{"compound": "Nb", "space_group": "Im-3m", "system": "diffusion of the Ti_{Nb}-V_{Nb} complex, bcc", "method": "r2SCAN meta-GGA", "three-dimensional migration energy [eV]": 0.50, "energy at the top of the highest solute-atom jump [eV]": 0.40, "activation energy for diffusion [eV]": 3.15, "vacancy formation energy (VFE) [eV]": 2.82, "vacancy–solute binding energy (positive values indicate attraction) [eV]": 0.17, "observed": "Nb (phase not stated): activation energy of diffusion = 86.9 kcal/mol (single crystal, for Ti, 1267 to 1765 K, radiotracer)"}
{"compound": "TiSrO₃", "space_group": "I4/mcm", "system": "Liᵢ diffusion, tetragonal, +1 charge state", "method": "r2SCAN meta-GGA", "three-dimensional migration energy [eV]": 0.72}